Computed values

With r²SCAN, we obtain for Hg substituting for Al (site 4 of 5) in TiMoAl10 [P312] (1 in 30) (remark: doubtful) a density of states within about 0.4 eV of the Fermi level of 0.487 states/eV per atom.
Calculations on the (100) facet of orthorhombic Ga2AlAsSb2 [Imm2] (8.6 Å film) with GGA-PBE yield an ionization potential of 4.67 eV.